## Ti5Ir (Cmmm)
PET-OMAD-S (machine-learned potential) results
formation energy per atom: -0.37 eV per atom

## Ge7C (Pmm2)
r2SCAN results
unit-cell edge length a: 3.817 Å
lattice parameter b: 7.673 Å
unit-cell edge length c: 5.397 Å
calculated density: 5.468 g cm⁻³
average nearest-neighbor distance ⟨d_NN⟩: 2.234 Å

## CaAuCd3 (I4mm)
LDA results
remark: doubtful: it includes the strain energy of another functional's geometry
formation energy per atom: -0.36 eV per atom

## Ca2Zn5Al2 (P4/mmm)
PET-OMAD-S (machine-learned potential) results
formation energy per atom: -0.10 eV per atom

## CdCuTiSe4 (I-4)
PBEsol results
average DOS within approximately ±0.2 eV of the Fermi level: 0.658 states/eV per atom

## In4GaSb2As3 (Cm), +1% equibiaxial strain in (100)
r2SCAN results
unit-cell edge length a: 22.64 Å
lattice parameter b: 4.431 Å
unit-cell edge length c: 6.269 Å
calculated density: 5.476 g cm⁻³
average nearest-neighbor distance ⟨d_NN⟩: 2.620 Å
d_min(Sb–first shell): 2.665 Å

## CuFe2Si (Fm-3m)
r2SCAN results
remark: doubtful
elastic stiffness coefficient c11: 53.05 GPa
elastic stiffness coefficient c12: 207.2 GPa
elastic stiffness coefficient c44: 21.52 GPa

## MnPt3Ni4 (P4/mmm), under biaxial strain of +1% in the (001) plane, other dimensions fixed
PBEsol results
remark: not the ground state
net magnetization: 0.85 μ_B/atom